bare cubic-phase TaN(100) with a distortion, MoO2Cl2 adsorbed on a full inhibitor layer of (dimethylamino)trimethylsilane (bound by SiMe3(NMe2) → SiC5H14N* + ½ H2; 1.9 per nm²), less one molecule per cell,, surface cell area 1.54 nm² / r2SCAN+rVV10 (remark: a better pose may have been missed; its electronic state is in doubt; the ideal slab's distortion is peculiar to this cell) / d(Cl_ads–Ta_surf), shortest 2.42 Å / d(O_ads–Ta_surf), shortest 1.88 Å / z(Mo, precursor) − z(top heavy atom, undisturbed layer) -2.9 Å / net Bader charge of the adsorbed molecule -1.92 e